The reaction Al(CH3COO)3* → Al vacancy + Al(CH3COO)3(g) at a top Al atom (originally bonded to 3 F and 3 O) on (0001) surface of fluorinated α-Al$_2$O$_3$, 10.2 F atoms/nm² (1.37 nm² cell of a rebuilt version of the surface) was studied in ωB97M-V//r²SCAN+rVV10 (remark: not checked against measurements; the surface has many rebuilt forms, and lower ones may exist), where its energy required for desorption of the etch product equals 6.15 eV.